Calculated properties

Within G0W0@r²SCAN, triclinic AlGa3O16Sm4Sr4 [P1, No. 1] (remark: 4f levels left out) is found to have a computed band gap by G0W0 of 6.15 eV.
Within BEEF-vdW, on RPBE's structures, the (0001) face of trigonal PtTe2 [P-3m1, No. 164] (slab: large) is found to have an adsorption energy of H by BEEF-vdW of 1.08 eV, an adsorption energy of OOH by BEEF-vdW of 4.23 eV and an adsorption energy of H less that of OOH by BEEF-vdW of -3.15 eV.
Within r²SCAN, orthorhombic SiY [Cmcm, No. 63] is found to have a density of 4.45 g/cm³, an energy above competing phases of 29 meV/atom, a cohesive energy of 5.27 eV/atom and a states at Fermi level of 0.56 per eV per atom. In experiments on SiY (Bf, Cmcm), the density is 4.5 g/cm³.
Within HSE, orthorhombic CoFeMoSi2Ta [Pmn21, No. 31] is found to have a computed band gap of 0.0 eV.
The (0001) face of rhombohedral NSeTa2 [R-3m, No. 166] was studied in r²SCAN, where its surface energy equals 0.0 J/m².
The (21-1) face of monoclinic BiCo3Sn2TaTiV [Cm, No. 8] (no spin) was studied in r²SCAN (remark: may be polar), where its surface energy equals 2.1 J/m².
The (110) face of cubic Ge3Ti4 [I-43d, No. 220] was studied in r²SCAN, where its work function equals 3.5 eV.
Within HSE06, as a correction to r²SCAN+rVV10, the (101) face of orthorhombic Cl2CsTbTe [Pnma, No. 62] (against: Si) (remark: 4f levels left out) is found to have an ionisation energy by HSE06 of 4.93 eV and an electron affinity by HSE06 of 2.35 eV.
Within r²SCAN, the (110) face of orthorhombic HfK2O3 [Cmcm, No. 63] is found to have a surface energy of 0.4 J/m².
Within r²SCAN, orthorhombic Co3NPt [Cmcm, No. 63] is found to have a largest atomic moment of 1.81 μB, a magnetisation of 0.00 T, a size of the spin polarisation at Fermi level of 0.00 % and a lead of parallel spins over the best other order of -42 meV per magnetic atom.
Within r²SCAN, orthorhombic AgBa2Cu3 [Imm2, No. 44] is found to have a magnetic moment of 0.0 μB per atom.
orthorhombic FHOZn [Pnma, No. 62] was studied in r²SCAN, where its shear modulus equals 33 GPa and its Young's modulus equals 89 GPa.
Within HSE, monoclinic H4O10Se2U [P21/c, No. 14] is found to have a computed least direct gap of 4.50 eV and a computed band gap with spin-orbit coupling of 4.22 eV.
Within r²SCAN+rVV10, the (010) face of orthorhombic Ag2HgO4Si [Fmm2, No. 42] is found to have an ionization energy of 6.1 eV.
Within r²SCAN, the (116) surface of Ca2MgPd13Si2 [I4mm] is found to have a surface energy of 1.4 J/m².
trigonal HoLi2Te4Y [P3m1, No. 156] was studied in r²SCAN+rVV10, where its shear modulus equals 10 GPa and its Young's modulus equals 26 GPa.
The (110) surface of NaSrPd6Si [F-43m] was studied in r²SCAN, where its surface energy equals 1.2 J/m².
Within r²SCAN+rVV10, hexagonal CsMnSe2 [P6222, No. 180] is found to have a bulk modulus of 15 GPa.
monoclinic Cl5CuNa4 [C2/m, No. 12] was studied in r²SCAN, where its volume equals 22 Å³ per atom.
Within HSE, orthorhombic Al2CdP4Si [Cmc21, No. 36] is found to have a computed band gap of 1.8 eV.
triclinic Mn2O5Ti [P-1, No. 2] was studied in HSE, where its volume equals 11 Å³ per atom.
Within r²SCAN+U, H at an interstitial site in cubic Al2Mn3O12Si3 [Ia-3d, No. 230] is found to have a binding energy of one added H atom of -2.59 eV, a volume that one added H atom takes up of 3.0 Å³ and a change of the cell's net moment with one H atom added of 1 μB.
Within r²SCAN, the (151) face of orthorhombic In2Nd3Ni2Sn5 [Cmmm, No. 65] is found to have an adsorption energy of whole N2 in r2SCAN of -0.57 eV.
Within r²SCAN+U, rhombohedral Fe2O12Se3 [R-3, No. 148] is found to have a formation energy of -1.0 eV per atom.